{"formula": "ordered Al0.25In0.75P", "sg": "P-43m, cubic", "case": "neutral interstitial Li atom, 32-atom supercell, referenced to the pure elements", "xc": "PBE+D3(BJ)", "remark": "doubtful: it includes the strain energy of another functional's geometry", "formation energy [eV]": 0.09}
{"formula": "VTaC2", "sg": "R-3m", "case": "(10-10) surface, 3.5 Å film", "xc": "DFT-LDA", "remark": "doubtful: it includes the strain energy of another functional's geometry", "surface energy per unit area [J m-2]": 3.41}
{"formula": "AlCu2Ti", "sg": "P4mm, tetragonal", "case": "(110) facet, d_slab = 4.1 Å", "xc": "r2SCAN meta-GGA", "workfunction [eV]": 4.35}
{"formula": "CrSr3N3", "sg": "P6_3/m, hexagonal", "case": "(0001) facet, d_slab = 5.2 Å", "xc": "r2SCAN meta-GGA", "average nearest-neighbour interatomic distance [Å]": 2.088, "distance between the top and bottom atomic planes of the slab [Å]": 2.570, "separation of the closest pair of atoms [Å]": 1.734}
{"formula": "TaInSe2", "sg": "P-6m2", "case": "(11-20) surface, 6.8 Å film", "xc": "GGA-PBEsol", "average nearest-neighbour interatomic distance [Å]": 2.618, "distance between the top and bottom atomic planes of the slab [Å]": 5.331, "separation of the closest pair of atoms [Å]": 2.457}
{"formula": "CrAuS2", "sg": "R-3m, rhombohedral", "case": "(11-20) facet, d_slab = 7.1 Å", "xc": "GGA-PBE", "average nearest-neighbour interatomic distance [Å]": 2.311, "distance between the top and bottom atomic planes of the slab [Å]": 5.393, "separation of the closest pair of atoms [Å]": 2.276}
{"formula": "CrAg3O4Br", "sg": "P4/nmm, tetragonal", "xc": "DFT-LDA", "remark": "doubtful", "ε∞ (isotropic average)": 7.783, "direction-averaged n(0)": 2.790}
{"formula": "CoNiGe2", "sg": "Pmc21", "case": "(010) surface, 17.8 Å film", "xc": "DFT-LDA", "workfunction [eV]": 4.46}